[HSE06] PtAu₃In₂ (#12), (100) surface, 12.7 Å film: calculated band-gap energy = 0.00 eV
[BLYP] K2MgCoH6 (P-3): mean density of states in a window of roughly ±0.4 eV centred on EF = 0.290 states/eV per atom
[PBEsol] Al6AsSb5 (Cm), neutral As-on-Al antisite (site 5 of 6), 48-atom cell, from the pure elements (remark: doubtful: it relaxed to a cell whose proportions differ from the given one's by over 8%): formation energy = 1.43 eV
[r²SCAN+rVV10] SnGe₃Te₄ (#38): calculated density = 6.185 g/cm3, average distance from each atom to its closest neighbor = 2.816 Å, a = 6.041 Å, lattice constant b = 6.053 Å, unit-cell parameter c = 12.44 Å, average bond length from Ge to its 6 closest atoms = 3.021 Å
[PET-OMat-S (machine-learned potential)] Pd₇SnP₂Te₂ (#139): c44 = 27.64 GPa, ν_VRH = 0.353
[HSE06] Mg₂FeGa₃ (#194), Mg(Ga)⁰, 36-atom cell: mean density of states in a window of roughly ±0.4 eV centred on EF = 0.269 states/eV per atom, spin polarization near the Fermi level = -14.74 %, total spin moment per cell = 12.92 μ_B, largest atomic spin magnetic moment = 2.678 μ_B
[r²SCAN] ScRh₂Pt (#123): mean density of states in a window of roughly ±0.4 eV centred on EF = 0.802 states/eV per atom
[HSEsol] TaNbWMo₃ (#11), (001) surface, 8.5 Å film: mean density of states in a window of roughly ±0.2 eV centred on EF = 0.727 states/eV per atom
[r²SCAN] NaSO₂Br (#11), (010) surface, 5.5 Å film: calculated band-gap energy = 2.43 eV
[vdW-DF3-opt2] ZrTiGe₂Te₂ (#99), Zr(Ti)⁰, 24-atom cell, from the pure elements: formation energy = -0.68 eV
[MACE-MPA-0 (machine-learned potential)] AgCd₂GaSe₄ (#121): compression modulus = 42 GPa
[HISS] LaLuO₃ (#62), P(O) (4-fold site), 1 in 24: calculated largest spacing between adjacent energy levels near the Fermi level = 2.988 eV, calculated energy of the lowest unoccupied state relative to the highest occupied state = 2.045 eV, total spin moment per cell = 1 μ_B, largest atomic spin magnetic moment = 0.521 μ_B [lab value: undoped LaLuO3 (perovskite, Pnma): optical gap 5.6 eV]
[PBEsol] ZrNb₃C₂N₂ (#123), Ti(Zr), 1 in 4: energy of substitution = 0.05 eV
[SCAN] LiMgInO₃ (#44), (010) surface, 6.4 Å film: electron affinity = 2.86 eV
[vdW-DF-cx] RuNi₃Si₈ (#69), In(Si), 1 in 16: mean density of states in a window of roughly ±0.4 eV centred on EF = 0.268 states/eV per atom
[rVV10] Ta₂NbWS₈ (#156), V(W)⁰, 48-atom cell, from the pure elements: formation energy = 5.33 eV
[HSE06] Pt₂Pd₂Ni₅ (#12): calculated band-gap energy = 0.00 eV
[r²SCAN] Y₂ZnAl (#38), Yᵢ⁰, 24-atom cell, from the pure elements: formation energy = 2.28 eV
[HSE06] CaV₂O₅ (#59) (remark: not the ground state; doubtful): calculated largest spacing between adjacent energy levels near the Fermi level = 3.112 eV
[PBEsol] Sr2NiGe (R3m), Al substituting for Ge, 1 in 7: energy of substitution = 1.04 eV
[r²SCAN] CaCu₈As₄ (#87), As(Cu)⁰ (9-fold site), 26-atom cell, from the pure elements: formation energy = 1.52 eV
[MACE-MPA-0+D3(BJ) (machine-learned potential)] In₃GaPAs₃ (#1), In(P)⁰, 32-atom cell, from the pure elements: formation energy = 1.66 eV
[LDA] NbAu₂ (#139), Nb(Au)⁰, 27-atom cell: mean density of states in a window of roughly ±0.4 eV centred on EF = 0.685 states/eV per atom
[HSE06] Rb₂MnCu₂Te₄ (#12), (001) surface, 9.6 Å film: largest atomic spin magnetic moment = 4.341 μ_B
[r²SCAN] marcasite-type CoSe₂, (010) surface, 17.2 Å film: average distance from each atom to its closest neighbor = 2.336 Å, z_max − z_min of the slab's atomic positions = 16.18 Å, shortest interatomic contact = 2.235 Å
[r²SCAN+rVV10] WInO₄ (#65), (010) surface, 7.0 Å film: specific surface energy = 0.99 J/m^2
[TASK] NaAu₃TiTe₄ (#215): calculated largest spacing between adjacent energy levels near the Fermi level = 1.220 eV, calculated energy of the lowest unoccupied state relative to the highest occupied state = 1.220 eV
[HSE06] InGa4As2Sb3 (I-4m2): conduction-band effective mass = 0.03 m₀
[vdW-DF] W3Si5C8 (Cm), neutral W vacancy (site 3 of 3), 32-atom cell, from the pure elements (remark: doubtful: it includes the strain energy of another functional's geometry): formation energy = 0.51 eV
[TASK] MgAg₂MnO₄ (#10), V(Mn)⁰, 32-atom cell (remark: doubtful: the moment doesn't fit the electron count, so bands are partly filled on this k-mesh): total spin moment per cell = 7.147 μ_B, largest atomic spin magnetic moment = 3.113 μ_B
[r²SCAN] PtPdSi (#62), V(Pd)⁰, 24-atom cell, from the pure elements: formation energy = 1.35 eV
[PBEsol] Fr₂NaFeCl₆ (#225), (110) surface, 14.6 Å film: electron affinity = 5.65 eV